According to r2SCAN+rVV10, arsenolite (arsenic trioxide) has a lattice energy of 132.9 kJ mol⁻¹.
According to r2SCAN+rVV10, carbonyl diazide (Pnma, orthorhombic) has a lattice energy of 68.0 kJ mol⁻¹.